Computed values

Ga5PAs4 (space group R3m), (11-20) surface, 4.0 Å film / MACE-MPA-0 (machine-learned potential) / surface energy per unit area: 0.55 J/m^2
TaW6 (space group C2/m), (001) slab, 21.0 Å thick layer / PBEsol / surface energy per unit area: 4.09 J/m^2
ordered Mg0.5Zn0.5O (space group P4/mmm), (110) slab, 6.3 Å thick layer / LDA / surface energy per unit area: 1.02 J/m^2
Cd3SeS2 (space group Imm2), (100) surface, 10.4 Å film / PET-OMat-S (machine-learned potential) / surface energy per unit area: 0.32 J/m^2
B1 ZrN, (001) slab, 15.9 Å thick layer / PBEsol / surface energy per unit area: 1.61 J/m^2
ordered W0.5Mo0.5 (space group Imma), (001) slab, 13.5 Å thick layer / r2SCAN / surface energy per unit area: 3.28 J/m^2
chalcopyrite ZnSnP2 (space group I-42d), (110) slab, 4.0 Å thick layer / PBEsol+D3 (remark: doubtful: it includes the strain energy of another functional's geometry) / surface energy per unit area: 0.86 J/m^2
SrMn2P2 (space group P-3m1), (11-20) slab, 5.7 Å thick layer / PBEsol / surface energy per unit area: 1.16 J/m^2
AlBN2 (space group Cm), (010) slab, 5.4 Å thick layer / PBE / surface energy per unit area: 1.47 J/m^2
Pb3C2Ge (space group P3m1), (11-20) slab, 4.0 Å thick layer / PET-OMat-S (machine-learned potential) / surface energy per unit area: 0.51 J/m^2
Pb3Sn2SSe4 (space group R3m), (11-20) surface, 6.4 Å film / r2SCAN / surface energy per unit area: 0.41 J/m^2
In3Al2GaP3As3 (space group Cm), (010) slab, 12.3 Å thick layer / PET-OMAD-S (machine-learned potential) / surface energy per unit area: 0.73 J/m^2
O3-NaCoO2 (space group R-3m), (11-20) surface, 5.8 Å film / PBE+U (remark: doubtful: it includes the strain energy of another functional's geometry) / surface energy per unit area: 1.87 J/m^2
Cs2PdI6 (space group I4/mmm), (100) slab, 9.2 Å thick layer / PET-MAD-S 1.6 (machine-learned potential) / surface energy per unit area: 0.12 J/m^2
L10 PtZn, (110) slab, 12.2 Å thick layer / LDA (remark: doubtful: it includes the strain energy of another functional's geometry) / surface energy per unit area: 2.33 J/m^2
Ru2Rh (space group C2/c), (001) slab, 8.5 Å thick layer / PET-MAD-S 1.6 (machine-learned potential) / surface energy per unit area: 2.66 J/m^2